DFT results

r2SCAN meta-GGA predicts that the (11-20) surface of Cr2ZnC (R-3m) (7.0 Å film) has a work function φ of 4.14 eV. LC-ωPBE+SOC gives monoclinic As1 Sb3 Sn2 Zn2 (C2) a calculated max. energy gap near EF of 4.749 eV and a calculated HOMO-LUMO gap of 4.749 eV. BLYP predicts that the (010) monoclinic Cu1 Rh5 surface (C2/m) (7.5 Å thick) has a mean density of states in a window of roughly ±0.2 eV centred on EF of 1.776 states/eV per atom. optB88-vdW gives the (010) orthorhombic Ag1 Pd8 Zn2 surface (Immm) (10.3 Å thick) a calculated band gap of 0.00 eV. r2SCAN meta-GGA predicts that substitutional titanium (Ti_Fe) in epsilon-Fe (on 1 of 36 sublattice sites) (remark: doubtful: it includes the strain energy of another functional's geometry) has an energy of substitution of -5.00 eV. HSE06 hybrid DFT gives a tellurium dopant on a phosphorus site (Te_P) (site 1 of 2) in rhombohedral B7 N5 P2 (R3m) (x_Te = 16.7%) a mean density of states in a window of roughly ±0.4 eV centred on EF of 0.065 states/eV per atom. MACE-MPA-0+D3(BJ) (machine-learned potential) gives the (100) orthorhombic Na2 Pt1 S2 surface (Immm) (10.6 Å thick) an E_surf of 1.45 J/m². MVS predicts that an oxygen dopant on an arsenic site (O_As) (site 4 of 4) in monoclinic Al2 As3 Ga2 P1 (Cm) (on 1 of 12 sublattice sites) has a net spin magnetization integrated over the cell of 1.006 μ_B and a maximum spin magnetic moment on a single atom of 0.225 μ_B. mBEEF gives a neutral Hf interstitial in HfTe2 (P63mc) (24-atom cell) a mean density of states in a window of roughly ±0.4 eV centred on EF of 0.422 states/eV per atom. DFT (PBEsol) predicts that a neutral Cu vacancy in CuSO4 (P-42c) (24-atom cell) has a mean outward relaxation of the nearest neighbours around the defect of 0.254 Å and a displacement d_max of the most displaced host atom of 0.843 Å. r2SCAN meta-GGA gives the neutral gallium vacancy (V_Ga) (3-fold site) in monoclinic Al4 Ga2 N3 P3 (Cm) (calculated in a cell of 24 atoms) a displacement d_max of the most displaced host atom of 0.358 Å. DFT-LDA gives cubic Bi1 Ni1 Se1 (P2₁3) a mean density of states in a window of roughly ±0.4 eV centred on EF of 0.511 states/eV per atom. DFT (PBEsol) predicts that orthorhombic Ce2 Gd1 Mn6 Si6 (Fmmm) has a mean density of states in a window of roughly ±0.4 eV centred on EF of 1.283 states/eV per atom, a spin polarization near the Fermi level of -4.91 %, a maximum spin magnetic moment on a single atom of 6.784 μ_B and a mixing enthalpy with respect to I4/mmm GdMn₂Si₂ and I4/mmm CeMn₂Si₂ of -1.720 meV atom⁻¹. HSE06 hybrid DFT gives a neutral V vacancy (site 2 of 2) in V4W3 (I4/mmm) (35-atom cell) a mean density of states in a window of roughly ±0.4 eV centred on EF of 0.807 states/eV per atom. DFT (PBEsol) predicts that the (001) orthorhombic Np1 Si1 surface (Cmcm) (17.0 Å thick) has an E_surf of 1.74 J/m². DFT-LDA gives the (001) monoclinic Ge1 O2 surface (C2/m) (10.5 Å thick) a CBM depth below vacuum of 5.87 eV. HSE06 hybrid DFT gives tetragonal Ag1 Pt2 (I4₁/amd) (remark: doubtful) a mean density of states in a window of roughly ±0.4 eV centred on EF of 0.260 states/eV per atom. vdW-DF gives tetragonal Ir2 La1 Mg4 (P4₂/mnm) (remark: doubtful: it includes the strain energy of another functional's geometry) a formation energy from the elements of -0.50 eV atom⁻¹. HSE06 hybrid DFT predicts that a copper dopant on an iridium site (Cu_Ir) in tetragonal Ir1 Mn1 Pt2 (P4/mmm) (on 1 of 8 sublattice sites) has a mean density of states in a window of roughly ±0.4 eV centred on EF of 0.531 states/eV per atom, a spin polarization near the Fermi level of 1.32 %, a net spin magnetization integrated over the cell of 0.692 μ_B and a maximum spin magnetic moment on a single atom of 4.325 μ_B. r²SCAN+rVV10 gives Pb substituting for In (next to 4 As) in In3Ga3As5Sb (Pmm2) (1 in 6) (remark: doubtful) an energy of substitution of 1.37 eV. r²SCAN+rVV10 predicts that a silver dopant on a copper site (Ag_Cu) in rhombohedral Cu1 F6 Y1 (R3̄) (on 1 of 4 sublattice sites) (remark: doubtful: it includes the strain energy of another functional's geometry) has an energy of substitution of 2.51 eV. r2SCAN meta-GGA gives the (101̄0) trigonal Al3 Rh1 Ru2 surface (P3̄m1) (18.2 Å thick) a calculated band gap of 0.00 eV. vdW-DF-cx predicts that monoclinic Ca4 Mg1 O6 Sr1 (C2/m) (remark: doubtful: it includes the strain energy of another functional's geometry) has a mixing enthalpy with respect to C2/m SrCa₅O₆ and C2/m SrMg₅O₆ of 27.39 meV atom⁻¹. SevenNet-0 (machine-learned potential) predicts that the neutral nitrogen vacancy (V_N) (site 2 of 2) in tetragonal C1 N4 Ti5 (I4/mmm) (50-atom cell, chemical potentials of the pure elements) has a formation energy of 2.75 eV. GAM gives the (101̄0) hexagonal Cu3 Zr1 surface (P6₃/mmc) (9.7 Å thick) (remark: doubtful: it includes the strain energy of another functional's geometry) an E_surf of 1.66 J/m². OFR2 gives Sc4Ir2Rh (R-3m) (remark: doubtful: it includes the strain energy of another functional's geometry) a formation energy from the elements of -0.95 eV atom⁻¹. vdW-DF gives the (100) tetragonal Co2 In1 Nb2 surface (P4/mbm) (7.0 Å thick) (remark: doubtful: it includes the strain energy of another functional's geometry) an E_surf of 2.03 J/m². r2SCAN meta-GGA gives the (101̄0) trigonal Al7 Zn2 surface (P3̄1m) (8.5 Å thick) an average nearest-neighbour interatomic distance of 2.695 Å, a separation of the film's two opposite outermost atomic planes of 6.755 Å and a shortest interatomic distance d_min of 2.657 Å. DFT (PBEsol) predicts that tetragonal Co1 Fe13 Ir2 (P4/mmm) has a formation energy from the elements of 0.00 eV atom⁻¹. mBEEF gives a tungsten dopant on a niobium site (W_Nb) in orthorhombic KNbO₃ (on 1 of 6 sublattice sites) (remark: doubtful: it includes the strain energy of another functional's geometry) an energy of substitution of 3.09 eV. HSE06 hybrid DFT predicts that the neutral silver vacancy (V_Ag) (site 2 of 3) in orthorhombic Ag5 Ir1 Sc6 (Immm) (calculated in a cell of 24 atoms) has a mean density of states in a window of roughly ±0.4 eV centred on EF of 0.583 states/eV per atom. TM gives the (101̄1) rhombohedral Co2 Ni2 Pd1 surface (R3̄m) (6.6 Å thick) (remark: doubtful: it includes the strain energy of another functional's geometry) an E_surf of 2.66 J/m².